| Formula | Symmetry | System | Method | Remark | Mean electron mass [electron masses] | experiment |
|---|---|---|---|---|---|---|
| Sc2YLaO6 | Cm | - | r2SCAN | - | 1.37 | - |
| NbTaO5 | Pm | +1.5% uniaxial strain parallel to [001] | PBE | doubtful | 0.65 | - |
| Mo2S3Te | - | sheet, -1.5% biaxial strain in its plane | GLLB-SC | - | 0.73 | - |
| BiGaO4 | P3121 | - | LDA | - | 0.39 | - |
| sodium hexafluorophosphate | Fm-3m | - | GLLB-SC | - | 0.86 | - |
| chalcopyrite magnesium silicon nitride | I-42d | +1% uniaxial strain parallel to [001] | revPBE | doubtful: the differences between the cells may be largely numerical noise or rounding | 0.42 | - |
| RbZn2BO3Br2 | R32 | - | AM05 | - | 0.44 | - |
| perovskite MgGeO3 | Pnma | -3% uniaxial strain along [001] | PBE+D3 | - | 0.36 | - |
| CaNb2O6 | P42/mnm | -2.4% biaxial strain in the (001) plane | PW91 | - | 1.13 | - |
| SnGeSTe | R3m | [1-100], [0001] shear strain component = +3.38% | optB88-vdW | - | 0.18 | - |
| Al2GaBN4 | Aem2 | - | PBE | - | 0.47 | - |
| Ge3Si7 | I-4m2 | - | r2SCAN | - | 0.28 | - |
| Ge2N2O | Cc | - | WC | - | 0.33 | - |
| AlIn2N3 | Cmc21 | (100) biaxial strain, ε = +2.25% | PBEsol+D3 | - | 0.09 | - |
| Sr2CaHf2O7 | I4mm | on the lattice of Sr2CaTi2O7 | PBE | - | 0.46 | - |
| ordered W0.5Mo0.5S2 | - | two-dimensional crystal | GLLB-SC | - | 0.40 | - |
| TiHfPb2O6 | P4mm | - | LDA+U | doubtful | 0.82 | - |
| KTaO3 | Pm-3m | +2.4% biaxial strain in the (111) plane, other dimensions held | PBEsol | doubtful: the result may have an error that comes from the set-up or the analysis | 0.41 | unstrained KTaO3 (perovskite, Pm-3m): electron mass 0.69 m_e |
| CaBi2SnO6 | R-3 | - | PBE+D3(BJ) | - | 0.54 | - |
| monoclinic hafnium oxide | - | +2% uniaxial strain parallel to [010] | PBEsol | - | 1.12 | - |
| PbSrRb2Br6 | P21/c | - | LDA | - | 0.37 | - |
| h-boron nitride | - | uniaxial ε_[11-20] = +1.6%, ε⊥ = 0 | LDA | - | 0.44 | - |
| Ti2ZrPb3O9 | Pmm2 | (001) biaxial strain, ε = +1% | GLLB-SC | doubtful | 1.56 | - |
| Al2PAs | R3m | at 8 GPa | PBE | - | 0.31 | - |
| aluminum nitride | P-6m2 | - | rev-vdW-DF2 | - | 0.21 | - |
| Ge2SiN4 | Imma | - | PBEsol | - | 0.39 | - |
| Ga3Y4BN8 | Pm | cell parameters taken from In4Ga3BN8 | PBE | - | 0.30 | - |
| zirconium disulfide | Pca21 | - | RPBE | - | 0.82 | - |
| zinc-blende hafnium carbide | - | -1.5% uniaxial strain parallel to [001] | PBEsol | doubtful: the gap is so narrow that the bands may be inverted | 0.68 | - |
| Te2V2O9 | Fdd2 | (001) biaxial strain, ε = -1% | PBE | - | 8.49 | - |
| ordered BeI1.25Br0.75 | P1 | under an applied pressure of 1.5 GPa | PBEsol+D3(BJ)+SOC | - | 0.48 | - |
| BST50 | R3m | (0001) plane strained biaxially by -2.4%, remaining dimensions unchanged | PBE | - | 0.77 | - |